First-principles data

DFT (r2SCAN) predicts that the (010) surface of CaNiIn2 (Cmcm) (no spin) has a vacuum work function of 2.76 eV.
DFT (r2SCAN) gives the (105) face of LaHf$_2$Ir$_2$ (I4/mmm) a vacuum work function of 3.29 eV.
DFT (r2SCAN) gives the (100) face of HoCd$_3$Pb (Imma) a vacuum work function of 3.75 eV.
DFT (r2SCAN) predicts that the (130) face of MgRu$_2$P (Cmcm) has a vacuum work function of 4.58 eV.
DFT (r2SCAN) gives the (210) face of Y$_2$Tl$_3$ (P4/m) a vacuum work function of 3.57 eV.
DFT (r2SCAN) predicts that the (101) face of Ag$_4$Se$_5$S (Pmmn) has a vacuum work function of 5.50 eV.
DFT (r2SCAN) gives the (100) face of V$_3$BO$_6$ (Pnma) a vacuum work function of 4.36 eV.
DFT (r2SCAN) gives the (105) face of ErIrGe$_2$ (Immm) a vacuum work function of 4.27 eV.
DFT (r2SCAN) predicts that the (10-12) face of TiTa$_2$C$_3$ (P-3m1) has a vacuum work function of 3.56 eV.
DFT (r2SCAN) predicts that the (11-22) face of Sc$_2$RuZn$_3$ (P6$_3$/mmc) has a vacuum work function of 3.80 eV.
DFT (r2SCAN) gives the (211) face of A15 Mo$_3$Ge a vacuum work function of 4.24 eV.
DFT (PBEsol) predicts that the (110) face of WGeAs (C2/m) has a vacuum work function of 4.92 eV.